Simulation summary

Calculations on an O atom (bonded to 2 In and 1 Ga at 1.85 to 2.34 Å) in amorphous In-Ga-Zn-O (In:Ga:Zn = 2:1:3) (undefected host, quenched structure no. 1) with HSE06 on r²SCAN geometries (remark: such values missed their lab check; a learned potential made the glass) yield a ¹⁷O C_Q of -5.26 MHz. With DD-PBE0, we obtain for the N_O defect in a-In-Ga-Zn-O with a cation ratio of In:Ga:Zn = 1:3:2 (O site, original bond lengths Ga–O 1.84 Å, Zn–O 1.98 Å, Ga–O 2.01 Å, Zn–O 2.16 Å) (remark: a learned potential made the glass; not checked against measurements, and a related check on crystals missed; one site in one model) a V_O filling energy per ½N2 (charge 0 vacant, -1 occupied, ε_F at the CBM, negative if energy is released) of -1.07 eV and a V_O filling energy per ½N2 (charge +2 vacant, -1 occupied, ε_F at the CBM, negative if energy is released) of -2.04 eV. Calculations on GaCl3 on Ru(0001) with every fcc hollow filled by H (non-dissociative adsorption, θ = 0.99 nm⁻²) with r²SCAN+rVV10 (remark: not checked against measurements; counts from the monomer, though the vapour can be largely dimers) yield an electronic adsorption energy ΔE_ads, exothermic negative of -0.76 eV. With HSE06 hybrid DFT, we obtain for H at an interstitial site neighboring a F-on-O substitution (H_i–F_O) in low quartz (O2Si) (defect charge +1, electron spin 1/2, point symmetry ~C1) (remark: this charge is never the stable one) a total spin-up minus spin-down population of the F atoms of 0.00 electrons, a total spin-up minus spin-down population of the H atoms of 0.76 electrons, a total spin-up minus spin-down population of the O atoms of 0.23 electrons and a total spin-up minus spin-down population of the Si atoms of 0.02 electrons.